crystal & theory & remark & result \\
\hline
gas-phase oxidative addition IrCp(CO) + CH4 → IrH(CH3)Cp(CO) & ωB97M-V//ωB97X-D3(BJ) & this method missed its lab check on transition metals' reaction enthalpies; strong spin-orbit coupling is left out & reaction enthalpy at 298 K -158.9 kJ/mol; Gibbs energy of reaction at 100 °C and 1 bar -101.2 kJ/mol; Gibbs energy of reaction at 200 °C and 1 bar -85.7 kJ/mol; Gibbs energy of reaction at 300 °C and 1 bar -70.5 kJ/mol; Gibbs energy of reaction at 400 °C and 1 bar -55.4 kJ/mol \\
the gas-phase ligand exchange Ti(CH3)Cl3 + AlH3 → TiH(CH3)Cl2 + AlH2Cl & CCSD(T)//ωB97X-D3(BJ) & not checked against measurements & reaction enthalpy at 298 K 31.4 kJ/mol \\